DFT results

As1 In6 N2 P3 (space group Cm, #8), neutral point defect $\mathrm{Vac_{P}}$ (site 1 of 2), pure-element reservoirs, 36-atom supercell
functional: r2SCAN meta-GGA
ΔE$_f$: 1.9 eV

As1 P1 Se2 Y4 (space group P2/m, #10)
functional: r2SCAN meta-GGA
near-Fermi-level density of states (DOS, window half-width ≈ 0.4 eV): 0.312 states/eV per atom

Pt1 Rh2 Ru1 (space group I4/mmm, #139), (100) facet, 7.6 Å thick film
functional: HISS+SOC
remark: doubtful: it includes the strain energy of another functional's geometry
γ$_{surf}$: 3.0 J/m^2

Y8BTe4Se3 (space group R-3m), P substituting for Te (site 1 of 2), 1 in 8
functional: HSE06 hybrid DFT
near-Fermi-level density of states (DOS, window half-width ≈ 0.4 eV): 0.274 states/eV per atom

B3 V1 (space group R-3m, #166), (11-20) facet, 4.4 Å thick film
functional: DFT-LDA
remark: doubtful: it includes the strain energy of another functional's geometry
γ$_{surf}$: 3.8 J/m^2

Au4 Hf1 Sc1, (010) film, t$_{film}$ ≈ 9 Å, surface ∥ parent {100}_tet
functional: r2SCAN meta-GGA
vacuum work function: 4.1 eV

As1 Cs1 F4 (space group C2, #5), (100) facet, 19.0 Å thick film
functional: DFT (PBEsol)
E$_{vac}$ − E$_{CBM}$: 2.2 eV

C2 Ge1 Si8 Sn5 (space group Amm2, #38)
functional: r2SCAN meta-GGA
formation energy from the elements: 0.4 eV atom⁻¹

K2NiF4-type Ca$_2$SiO$_4$, point defect $\mathrm{Cu_{Ca}}$, on 1 of 10 sublattice sites
functional: r2SCAN+D3(BJ)-ATM
total magnetic moment per cell: 1 Bohr magnetons
highest spin moment of any atom: 0.585 Bohr magnetons

Ge2 P1 Sc6 Te3 (space group C2/m, #12), (010) facet, 17.7 Å thick film
functional: DFT-LDA
near-Fermi-level density of states (DOS, window half-width ≈ 0.2 eV): 0.415 states/eV per atom

Ag1 Ca1 Cu1 Si2 (space group I-4m2, #119)
functional: DFT (PBEsol)
formation energy from the elements: -0.4 eV atom⁻¹

Cu1 Mg1 Zr4 (space group P4/mmm, #123)
functional: r2SCAN meta-GGA
formation energy from the elements: -0.1 eV atom⁻¹

Hf5 S1 Se9 (space group Cm, #8), sheet, thickness 1 layer
functional: HSEsol
VBM depth below vacuum: 6.2 eV

La1 Pd4 Sn2 (space group I4/mcm, #140), (101) facet, 5.8 Å thick film
functional: r2SCAN meta-GGA
mean nearest-neighbor separation: 2.693 Å
film thickness t from the outermost nuclear positions: 4.974 Å
closest atom–atom distance: 2.626 Å

Cd1 Sb2 (space group P-3m1, #164), (0001) facet, 5.5 Å thick film
functional: HSE06 hybrid DFT
remark: doubtful: it includes the strain energy of another functional's geometry
γ$_{surf}$: 0.9 J/m^2

As2 Ba1 Ca1 Cd1 (space group Cmc2$_1$, #36)
functional: PET-OMat-S (machine-learned potential)
formation energy from the elements: -1.0 eV atom⁻¹